Computed values

Formula	Symmetry	Theory	Result
PbVO4	I41/amd	PBE	density 6.086 g/cm³; mean distance to the nearest neighbour 1.842 Å; lattice constant a 7.333 Å; lattice constant c 6.538 Å; mean distance from the Pb site to its 8 nearest neighbours 2.469 Å
hcp Pd	P63/mmc, no. 194	RPBE	lowest optical phonon at the zone centre (negative if imaginary) 67.98 cm⁻¹
Co3SrBa2O6	P6322, no. 182	PBE+U	lattice constant a 6.605 Å; lattice constant c 11.71 Å
ScGe2TaO6	Fm-3m	PBE	volume 13.1 Å³ per atom